DFT results

At the PBE+SOC level, a sheet of MoSSe (remark: doubtful) shows an ionization potential of 5.16 eV.

At the rSCAN level, a sheet of Zr2SnPtS8 shows an ionization potential of 6.78 eV.

At the DFT-PBE level, a two-dimensional structure of InSbTe3 (uniaxial strain of +1% parallel to the shortest primitive vector) (remark: doubtful) shows an ionization potential of 4.93 eV.

At the DFT-PBEsol level, a two-dimensional structure of cadmium fluoride CdF2 shows an ionization potential of 8.82 eV.

According to rev-vdW-DF2, a two-dimensional structure of GeSb2Se4 (-2% in-plane uniaxial strain perpendicular to the shortest lattice vector) (remark: doubtful) has an ionization potential of 4.98 eV.

According to SCAN, a two-dimensional structure of In2BiSbTe6 (uniaxial strain of +1% parallel to the shortest primitive vector) has an ionization potential of 5.33 eV.

At the DFT-PBE level, a sheet of BiSbSe2Te (+2% biaxial strain in its plane) shows an ionization potential of 5.77 eV.

At the PBE+D3(BJ) level, a two-dimensional structure of cadmium tin bromide Cd2SnBr6 shows an ionization potential of 6.68 eV.